amorphous TiO2 surface bearing 4.1 OH groups per nm², reaction O-H* + MoO2Cl2 → O-MoO2Cl* + HCl at a full inhibitor layer of trimethoxy(propyl)silane (bound by Si(nPr)(OMe)3 + H* → SiC5H13O2* + CH4O; 2.0 per nm²), less one molecule per cell,, A = 1.46 nm², P = 10 Pa; transition-state theory on HSE06-D3(BJ)//r2SCAN+rVV10 (remark: not checked against measurements; one patch of a glass that a learned potential made; with estimated vibrations); Arrhenius activation energy E_a with the adsorbed state as initial state, T = 400 °C: 1.12 eV; log10[k(400 °C)/s⁻¹] for the adsorbed precursor state reacting: 4.5; log10 k_r (reverse reaction, k_r in s⁻¹) at 400 °C: 9.4; Arrhenius desorption energy E_des of the gaseous product, T = 400 °C: 0.39 eV; log10 of the desorption rate constant of the gaseous product in s⁻¹ at 400 °C: 12.1; base-10 logarithm of the reactive sticking coefficient, 400 °C: -2.1
methylated amorphous SiO2 (a model of SiOCH), with 2.8 Si-CH3 and 1.4 OH per nm², carrying the product of O-H* + Ru(C6H6)(chd) → O-Ru(C6H6)(chd·H)*, H2 adsorbed, 1.45 nm² cell, gas at 10 Pa; transition-state theory on r2SCAN+rVV10 (remark: not checked against measurements; one patch of a glass that a learned potential made; the slab may have a lower form); log10 of the equilibrium site occupancy (fraction of sites) by the intact molecule at 250 °C, neglecting reactions: -7.9
Rh, vacancy-mediated Sn diffusion on the Rh sublattice, path: the lowest for long-range travel; r2SCAN meta-GGA (remark: the same calculation in PBEsol missed its lab check); migration volume ΔV_m = ∂E_m/∂P: 3.0 Å^3; minimum ∂E_m/∂ε_biax over orientations, (111) plane, tensile strain positive: -95 meV/%; biaxial strain sensitivity of the activation energy for migration, (111) plane, tension positive, signed maximum over orientations: -59 meV/%; smallest signed change in migration barrier per unit tensile strain over all orientations, uniaxial stress along [100]: -134 meV/%; upper limit over orientations of the slope of hopping barrier versus tensile strain, uniaxial loading along [100]: 51 meV/%
Ru (P63/mmc), C interstitial migration, least favorable direction for diffusion, contained in the (001) plane; PBEsol + harmonic transition-state theory on rescaled r2SCAN geometries and vibrations (remark: the same calculation in r2SCAN missed its lab check on diffusivities); log10 of the diffusion coefficient in m²/s at 100 °C: -29.1; log10 of the diffusion coefficient in m²/s at 400 °C: -18.8; log10 of the diffusion coefficient in m²/s at 800 °C: -14.1; effective activation energy of diffusivity, −k_B d(ln D)/d(1/T), at 400 °C: 1.70 eV; log₁₀ of the diffusivity prefactor in m²/s at 400 °C: -6.1
amorphous Al2O3 surface bearing 7.2 OH groups per nm², reaction OH* + AcOH → OAc* + H2O (AcOH = acetic acid), surface cell area 1.11 nm²; r2SCAN+rVV10 (remark: one patch of a glass that a learned potential made; the slab has a lower form); atoms-in-molecules (AIM) charge of the reacting Al atom at the transition state: 2.59 e; atoms-in-molecules (AIM) charge of the reacting H atom at the transition state: 0.65 e
gaseous MoF5(NH2)⁺, doublet, cation of: amidopentafluoromolybdenum; ωB97X-D3(BJ); Mo Hirshfeld charge: 1.23 e; least positive fluorine partial atomic charge (Hirshfeld): -0.12 e; max. Hirshfeld charge on one F atom: -0.08 e; Hirshfeld charge of the amido ligand: 0.35 e; Hirshfeld spin density on Mo: 0.01; lowest Hirshfeld spin population among the fluorine atoms: -0.01
Fe adatom on pristine freestanding monolayer h-BN, where the adatom comes to rest; r2SCAN+rVV10 (remark: this method missed its lab check); atom–sheet distance, measured from the sheet's mid-plane: 2.24 angstrom
MgO, Sb dopant on a Mg site; DD-RSH-CAM; r_min(Sb–O), charge state q = +3: 1.97 angstrom; off-center displacement of Sb (charge state +3): 0.00 angstrom; r_min(Sb–O), charge state q = +1: 2.21 angstrom; off-center displacement of Sb (charge state +1): 0.00 angstrom; r_min(Sb–O), charge state q = -1: 2.17 angstrom; off-center displacement of Sb (charge state -1): 0.49 angstrom